DFT results

| compound | space group | case | method | result |
|---|---|---|---|---|
| CrB-type NbB | Cmcm | +3% biaxial strain in the (010) plane | r2SCAN meta-GGA | DOS within ~0.2 eV of EF 0.225 states/eV per atom; avg. Fermi velocity vF 5.607 10⁵ m/s; E_strained − E_unstrained 37.74 meV atom⁻¹; mean biaxial stress (tension positive) 16.93 GPa |
| C2H6Mg | P21/c | - | rVV10 | heat of formation -0.12 eV per atom |